Computed values

formula & space group & method & enthalpy of formation [eV per atom] \\
\hline
C$_3$Si$_7$ & I$\bar{4}$m2, No. 119 & PET-OMat-S (machine-learned potential) & 0.72 \\